tetragonal Ge1 La1 Mo1 O8 Y1 (I-4) by LC-ωPBE -> atomic volume 12.7 Å^3/atom
rhombohedral Al1 As2 Ga3 P2 (R3m) by DD-r²SCANH -> theoretical E_g (direct) 2.149 eV
rhombohedral Al1 B1 P2 (R3m), under an applied pressure of 1.5 GPa by PBEsol -> theoretical E_g (direct) 1.510 eV
tetragonal Al4 As3 Ga2 P3 (P-4m2) by PBEsol -> elastic stiffness constant C13 58.22 GPa, elastic stiffness constant C33 118.3 GPa, elastic stiffness constant C44 56.57 GPa, ν_H 0.263, Vickers hardness predicted by an empirical model 6.678 GPa, longitudinal acoustic velocity (polycrystalline average) 6.152 km/s
tetragonal Cu2 Pd5 Pt1 (I4/mmm) by PBEsol -> atomic volume 13.8 Å^3/atom
chalcopyrite ZnSnP2 (I-42d), (001) biaxial strain, ε = +1% by HSE06 -> theoretical band gap 1.66 eV; vs experimental value: unstrained ZnSnP2 (I-42d): band gap 1.62 eV
triclinic F6 H1 Hf1 Tl1 (P1) by PBEsol (remark: doubtful) -> unit-cell parameter a 5.130 Å, unit-cell edge length b 5.558 Å
orthorhombic Mg2 O3 Zn1 (Immm), -0.8% [001] uniaxial strain by PBEsol -> theoretical band gap 2.88 eV
ScSbS2 (P1) by MGGAC -> theoretical band gap 1.29 eV
Sr2SnTe3Se (Ama2) by HSE06 -> ΔH_f -1.26 eV per atom
zincblende SiGe (F-43m), under an applied pressure of 3 GPa by r²SCAN -> VRH shear modulus G 66.28 GPa, E_VRH 162.1 GPa, elastic stiffness constant C11 162.4 GPa, elastic stiffness constant C12 65.02 GPa, elastic stiffness constant C44 81.50 GPa
rhombohedral Cd1 Pb3 S3 Se1 (R3m) by sX-LDA -> theoretical E_g (direct) 1.553 eV